Computed values

When an MFM capacitor at V = 0 (film: Pca21 Hf₀.₅Zr₀.₅O₂ (001), both electrodes: W (110)) (N = 8 cation planes, ordered solid solution, bcc W coherently strained to the film, abrupt single-domain slab, P measured from cubic Fm-3m fluorite, one monolayer of Ru in place of the top electrode's first plane, polarized away from the top interface) is calculated with PBEsol on r2SCAN+rVV10 geometries (remark: not checked against measurements), the shift in the top-interface electron SBH from the unmodified interface's is 0.38 eV.
When a shorted capacitor of wurtzite Al0.67Sc0.33N (0001) between Pt(111) electrodes (8 cation planes thick, ordered alloy with zigzag chains of the rarer cation, fcc Pt strained to fit the film, abrupt single-domain model, with Mo in place of the metal of the electrode's first plane at its top interface, polarized toward the top interface) is calculated with TASK on r2SCAN+rVV10 geometries (remark: not checked against measurements; an electrode reconstructed), the shift in the top-interface electron SBH from the unmodified interface's is -0.86 eV.
We ran PBEsol on r2SCAN+rVV10 geometries on a w-Al₀.₆₇Sc₀.₃₃N(0001) capacitor (Mo(110) electrodes, shorted, V = 0) (8 cation planes thick, ordered alloy with zigzag chains of the rarer cation, bcc Mo strained to fit the film, abrupt single-domain model, with Ru in place of the metal of the electrode's first plane at its top interface, polarized away from the top interface) (remark: not checked against measurements; an electrode reconstructed) and found that its shift in the top-interface electron SBH from the unmodified interface's is 0.47 eV.
When the TiN/o-Hf₀.₅Zr₀.₅O₂/TiN stack in short circuit ((001)-oriented Pca2_1 film, Ti-terminated (111) electrodes) (film 8 cation planes thick, ordered alloy, rock-salt TiN strained in-plane to the film, abrupt one-domain model, polarization measured against cubic fluorite, Nb-for-metal substitution in the electrode's first plane at the top interface, polarization toward the top interface) is calculated with LDA on r2SCAN+rVV10 geometries (remark: not checked against measurements; the reference film became distorted at an interface), the shift in the top-interface electron SBH from the unmodified interface's is 1.25 eV.